First-principles data

According to r2SCAN, HgZnSSe in P63mc has a volume of 24.3 Å³ per atom.
According to HSE06, O6Pb2ScTa in No. 123 has a volume of 13.4 Å³ per atom.
At the HSE06 level, AlCa2Zn2 in No. 71 shows a volume of 23.7 Å³ per atom.
At the LDA level, Pd3Pt in No. 65 shows a volume of 14.3 Å³ per atom.